DFT results

With HSE06 hybrid DFT, we obtain for Ni6SiGe [P4/mmm] (-1% uniaxial strain along [100]) a calculated bandgap of 0.0 eV.